Compound & Symmetry & System & Functional & Remark & Result \\
\hline
ZrB2 & P6/mmm & V migration by the interstitial mechanism & r2SCAN & - & Bader charge of V in the lowest-energy configuration 0.57 e; m_V, lowest-energy state 0 μB; relaxation volume Ω$_{rel}$ of the lowest-energy state 21.4 Å^3; shortest V-Zr distance in the lowest-energy state 1.90 Å; shortest V-B distance in the lowest-energy state 2.09 Å \\
titanium disilicide (TiSi$_2$) & Cmcm, #63 & vanadium substitutional on Ti & r2SCAN & - & partial charge on vanadium from Bader analysis 0.92 e; local magnetic moment on V 0 μB; defect relaxation volume -3.8 Å^3; minimum V-Si distance 2.56 Å \\
interstitial V in amorphous Ta$_{39}$Al$_{14}$N$_{47}$ & - & initially placed in the largest voids and relaxed, averaged over sites & r2SCAN & a learned potential made the glass & Bader charge of V at the transition state of the easiest hop 1.10 e; volume of the Bader basin of V at the easiest hop's saddle 11.3 Å^3; local magnetic moment of V at the transition state of the lowest-barrier jump 1.70 μB; first-neighbor distance of V at the saddle of the hop with the lowest activation energy 2.01 Å \\
substitutional V on the W site in amorphous W$_{64}$B$_{20}$N$_{16}$ & - & averaged over the different sites & r2SCAN & a learned potential made the glass & Bader partial charge of vanadium 1.08 e; Bader volume of V 9.4 Å^3; magnetic moment of V 0 μB; NN distance around V 2.00 Å \\